Formula	Symmetry	Method	Debye temperature ΘD from the average sound velocity [K]
NaLiCu2Hf4Se10	Amm2	MACE-MPA-0+D3(BJ) (machine-learned potential)	203.8
tetragonal ScAlN₂	P4/mmm, #123	PET-OMAD-S+D3(BJ) (machine-learned potential)	1031